Sr2Pd5Zn4 intermetallic (space group Fmmm) / r2SCAN / magnitude of the Zn quadrupole coupling constant: 22.0 MHz / highest-frequency Zn NQR line: 6.45 MHz
La3AuGa3Ge2 (lanthanum gold gallium germanide) (space group P-62m) / r2SCAN / magnitude of the Ga quadrupole coupling constant: 16.6 MHz / highest-frequency Ga NQR line: 8.82 MHz / principal component of the electric field gradient at the germanium site: -16.5 ×10²¹ V/m² / EFG asymmetry (Ge): 0.00 / magnitude of the Ge quadrupole coupling constant: 78.2 MHz / highest-frequency Ge NQR line: 13.0 MHz
CsSi3O7H (space group P212121) / r2SCAN / magnitude of the H quadrupole coupling constant: 0.093 MHz / highest-frequency H NQR line: 0.073 MHz
Ba2Pd3CuSn4 intermetallic (space group P-4m2) / r2SCAN / magnitude of the Cu quadrupole coupling constant: 4.44 MHz / highest-frequency Cu NQR line: 2.22 MHz
ordered ZnIn0.5Ga2.5 (space group Immm) / r2SCAN / magnitude of the In quadrupole coupling constant: 90.1 MHz / highest-frequency In NQR line: 15.0 MHz
CsAlBP2O8(OH) (space group P21/c) / r2SCAN / magnitude of the Al quadrupole coupling constant: 2.34 MHz / highest-frequency Al NQR line: 0.649 MHz / principal component of the electric field gradient at the hydrogen site: 4.40 ×10²¹ V/m² / EFG asymmetry (H): 0.07 / magnitude of the H quadrupole coupling constant: 0.304 MHz / highest-frequency H NQR line: 0.233 MHz
CsTmCoS3 (space group Cmcm) / r2SCAN+rVV10 / magnitude of the Co quadrupole coupling constant: 21.6 MHz / highest-frequency Co NQR line: 4.22 MHz
ordered Hf0.5Ti0.5FeRhAl (space group P-4m2) / r2SCAN / magnitude of the Ti quadrupole coupling constant: 0.044 MHz / highest-frequency Ti NQR line: 0.009 MHz / principal component of the electric field gradient at the iron site: -0.29 ×10²¹ V/m² / EFG asymmetry (Fe): 0.77 / principal component of the electric field gradient at the rhodium site: -0.35 ×10²¹ V/m² / EFG asymmetry (Rh): 0.59
ScMn4As2 (scandium manganese arsenide) (space group P42/mnm) / r2SCAN / magnitude of the Mn quadrupole coupling constant: 38.7 MHz / highest-frequency Mn NQR line: 11.6 MHz / principal component of the electric field gradient at the arsenic site: 3.86 ×10²¹ V/m² / EFG asymmetry (As): 0.09 / magnitude of the As quadrupole coupling constant: 29.0 MHz / highest-frequency As NQR line: 14.5 MHz
TaGeSi (space group P4/nmm) / r2SCAN / magnitude of the Ge quadrupole coupling constant: 16.6 MHz / highest-frequency Ge NQR line: 2.77 MHz / principal component of the electric field gradient at the silicon site: -4.61 ×10²¹ V/m² / EFG asymmetry (Si): 0.00
Ca2Au3InGe4 (calcium gold indium germanide) (space group P-4m2) / r2SCAN / magnitude of the In quadrupole coupling constant: 141 MHz / highest-frequency In NQR line: 23.5 MHz
CuSe4S2Br2 (space group P-1) / r2SCAN+rVV10 / magnitude of the S quadrupole coupling constant: 45.8 MHz / highest-frequency S NQR line: 23.5 MHz / principal component of the electric field gradient at the bromine site: 25.3 ×10²¹ V/m² / EFG asymmetry (Br): 0.11 / magnitude of the Br quadrupole coupling constant: 189 MHz / highest-frequency Br NQR line: 94.6 MHz
KBiHgF6 (space group P-31c) / r2SCAN / magnitude of the Bi quadrupole coupling constant: 145 MHz / highest-frequency Bi NQR line: 24.2 MHz / principal component of the electric field gradient at the fluorine site: 6.26 ×10²¹ V/m² / EFG asymmetry (F): 0.83
LaNiPtSn2 (space group P4/nmm) / r2SCAN / magnitude of the Ni quadrupole coupling constant: 5.58 MHz / highest-frequency Ni NQR line: 2.79 MHz
RbK2InSb2 (rubidium potassium indium antimonide) (space group Ibam) / r2SCAN+rVV10 / magnitude of the K quadrupole coupling constant: 3.41 MHz / highest-frequency K NQR line: 1.75 MHz / principal component of the electric field gradient at the indium site: -0.81 ×10²¹ V/m² / EFG asymmetry (In): 0.00 / magnitude of the In quadrupole coupling constant: 15.2 MHz / highest-frequency In NQR line: 2.54 MHz
Rb2K2ZnAs2 (rubidium potassium zinc arsenide) (space group R-3m) / r2SCAN+rVV10 / magnitude of the K quadrupole coupling constant: 0.087 MHz / highest-frequency K NQR line: 0.044 MHz / principal component of the electric field gradient at the zinc site: -15.8 ×10²¹ V/m² / EFG asymmetry (Zn): 0.00 / magnitude of the Zn quadrupole coupling constant: 46.6 MHz / highest-frequency Zn NQR line: 14.0 MHz
BiPt3SbSe2 (space group C2/m) / r2SCAN / magnitude of the Sb quadrupole coupling constant: 86.6 MHz / highest-frequency Sb NQR line: 26.0 MHz / principal component of the electric field gradient at the selenium site: 3.84 ×10²¹ V/m² / EFG asymmetry (Se): 0.96
Ba5InGa2 intermetallic (space group I4/mcm) / r2SCAN / magnitude of the Ga quadrupole coupling constant: 27.3 MHz / highest-frequency Ga NQR line: 13.6 MHz
Sc2Mn3Ru intermetallic (space group C2/m) / r2SCAN / magnitude of the Ru quadrupole coupling constant: 65.2 MHz / highest-frequency Ru NQR line: 17.9 MHz
TlCdInBr4 (space group P21/m) / r2SCAN+rVV10 / magnitude of the In quadrupole coupling constant: 36.1 MHz / highest-frequency In NQR line: 5.66 MHz
SrNi2BiSb (strontium nickel bismuth antimonide) (space group P21/m) / r2SCAN / magnitude of the Bi quadrupole coupling constant: 451 MHz / highest-frequency Bi NQR line: 75.1 MHz / principal component of the electric field gradient at the antimony site: 2.70 ×10²¹ V/m² / EFG asymmetry (Sb): 0.93 / magnitude of the Sb quadrupole coupling constant: 35.5 MHz / highest-frequency Sb NQR line: 9.48 MHz
Ag6In2Al intermetallic (space group C2/c) / r2SCAN / magnitude of the Al quadrupole coupling constant: 4.04 MHz / highest-frequency Al NQR line: 1.11 MHz
Sr4GaON3 (space group Pbca) / r2SCAN / magnitude of the O quadrupole coupling constant: 1.30 MHz / highest-frequency O NQR line: 0.390 MHz
CsK2CdBr5 (cesium potassium cadmium bromide) (space group I4/mcm) / r2SCAN+rVV10 / magnitude of the K quadrupole coupling constant: 2.05 MHz / highest-frequency K NQR line: 1.02 MHz / principal component of the electric field gradient at the cadmium site: -4.44 ×10²¹ V/m² / EFG asymmetry (Cd): 0.00
NbPdTe5 (niobium palladium telluride) (space group Pnma) / r2SCAN+rVV10 / magnitude of the Nb quadrupole coupling constant: 36.5 MHz / highest-frequency Nb NQR line: 6.07 MHz
Sc2MgRu intermetallic (space group P4/mmm) / r2SCAN / magnitude of the Mg quadrupole coupling constant: 0.421 MHz / highest-frequency Mg NQR line: 0.126 MHz / principal component of the electric field gradient at the ruthenium site: 5.59 ×10²¹ V/m² / EFG asymmetry (Ru): 0.00 / magnitude of the Ru quadrupole coupling constant: 62.2 MHz / highest-frequency Ru NQR line: 18.7 MHz
Ru2ZnGa2 intermetallic (space group P4/mbm) / r2SCAN / magnitude of the Zn quadrupole coupling constant: 32.1 MHz / highest-frequency Zn NQR line: 9.62 MHz / principal component of the electric field gradient at the gallium site: 4.17 ×10²¹ V/m² / EFG asymmetry (Ga): 0.38 / magnitude of the Ga quadrupole coupling constant: 17.2 MHz / highest-frequency Ga NQR line: 8.83 MHz
Hf6AlN (hafnium aluminum nitride) (space group R-3) / r2SCAN / magnitude of the Al quadrupole coupling constant: 3.03 MHz / highest-frequency Al NQR line: 0.909 MHz / principal component of the electric field gradient at the nitrogen site: 0.71 ×10²¹ V/m² / EFG asymmetry (N): 0.00 / magnitude of the N quadrupole coupling constant: 0.349 MHz / highest-frequency N NQR line: 0.262 MHz
Hf6NS (space group R-3) / r2SCAN / magnitude of the N quadrupole coupling constant: 0.110 MHz / highest-frequency N NQR line: 0.082 MHz / principal component of the electric field gradient at the sulfur site: -0.66 ×10²¹ V/m² / EFG asymmetry (S): 0.00 / magnitude of the S quadrupole coupling constant: 1.10 MHz / highest-frequency S NQR line: 0.552 MHz
SnZnCu2Te2Se2 (space group C2) / r2SCAN+rVV10 / magnitude of the Zn quadrupole coupling constant: 2.13 MHz / highest-frequency Zn NQR line: 0.613 MHz / principal component of the electric field gradient at the tin site: 2.31 ×10²¹ V/m² / EFG asymmetry (Sn): 0.96 / principal component of the electric field gradient at the tellurium site: 40.9 ×10²¹ V/m² / EFG asymmetry (Te): 0.37
Nb2CoGa3 (space group P63/mmc) / r2SCAN / magnitude of the Co quadrupole coupling constant: 19.2 MHz / highest-frequency Co NQR line: 4.12 MHz / principal component of the electric field gradient at the gallium site: -5.95 ×10²¹ V/m² / EFG asymmetry (Ga): 0.48 / magnitude of the Ga quadrupole coupling constant: 24.6 MHz / highest-frequency Ga NQR line: 12.8 MHz
La6Ru2Pd intermetallic (space group C2/m) / r2SCAN / magnitude of the Pd quadrupole coupling constant: 118 MHz / highest-frequency Pd NQR line: 34.2 MHz